Ca₂YN₂ (R3m)
functional: r²SCAN
calculated density: 3.27 g/cc
ΔE vs. competing phases: 14 meV atom⁻¹
cohesive energy: 4.88 eV atom⁻¹
total DOS at the Fermi energy: 0.14 per eV per atom

CaCrHO₂ (P4₂/mnm)
functional: r²SCAN+rVV10
mean atomic volume: 10.4 Å³/atom

IrTe₂I (Pca2₁)
functional: r²SCAN+D4
ΔE vs. competing phases: -60 meV atom⁻¹

Tm₃Mg₅Pd₈ (Pm-3m)
functional: r²SCAN
calculated density: 8.75 g/cc
ΔE vs. competing phases: 7 meV atom⁻¹
total DOS at the Fermi energy: 0.49 per eV per atom

MgSiN₂ (R-3m)
functional: r²SCAN
calculated density: 3.98 g/cc
ΔE vs. competing phases: 291 meV atom⁻¹
cohesive energy: 5.07 eV atom⁻¹
measured: MgSiN2 (Pna21): density 3.14 g/cm³ (ceramic, 300 K)

V₂CP MAX phase
functional: GGA-PBE
K0: 227 GPa

HfNbGe (I4/mmm)
functional: r²SCAN
calculated density: 10.44 g/cc
cohesive energy: 6.25 eV atom⁻¹
total DOS at the Fermi energy: 0.445 per eV per atom

MnAs₂ (I2₁2₁2₁)
functional: a test of r²SCAN's magnetic order (no splitting calculated)
average altermagnetic spin splitting (HSE06): 0.000 eV

Ba₅Hf₄Zr₂O₁₇ (Cmmm)
functional: HSE
calculated Eg^dir: 4.84 eV
calculated band-gap energy (incl. SOC): 4.59 eV
calculated density: 7.60 g/cc
ΔE vs. competing phases: 26 meV atom⁻¹

Cs₃RbBiH (Cmc2₁)
functional: r²SCAN+rVV10
magnetic moment: 0.00 μB per atom

Tl₂CdGeTe₄ (I-42m)
functional: r²SCAN+rVV10
calculated density: 7.24 g/cc
ΔE vs. competing phases: -14 meV atom⁻¹
cohesive energy: 2.84 eV atom⁻¹

Fe2Pt (I41/amd)
functional: r²SCAN
max. atomic moment: 3.14 Bohr magnetons
volume magnetization μ0M: 1.85 T
absolute spin polarisation at the Fermi level: 60 %
E(lowest non-FM order) − E(FM): 78 meV per magnetic atom

CaLu₂O₄ (Cmcm)
functional: r²SCAN
calculated bandgap: 3.48 eV

CsAgF4 (P-62m)
functional: r²SCAN
formation energy per atom: -1.86 eV atom⁻¹

TaOsIrSi (P63mc)
functional: r²SCAN
calculated density: 16.03 g/cc
ΔE vs. competing phases: 154 meV atom⁻¹
cohesive energy: 7.47 eV atom⁻¹
total DOS at the Fermi energy: 0.65 per eV per atom

CdGaS₂Cl (P3m1)
functional: vdW-DF-cx
formation energy per atom: -0.82 eV atom⁻¹